First-principles data

## AuCa4Sb3 [C2/c]
r2SCAN results
magnetization M: 0.00 Bohr magnetons per atom

## Mn2PtAl [I4/mmm]
r2SCAN results
magnetization M: 0.00 Bohr magnetons per atom

## CdBaOS [I-4m2]
r2SCAN results
magnetization M: 0.00 Bohr magnetons per atom

## Cs2Ba4Fe4Sn3O17 [R32]
HSE06 results
magnetization M: 0.00 Bohr magnetons per atom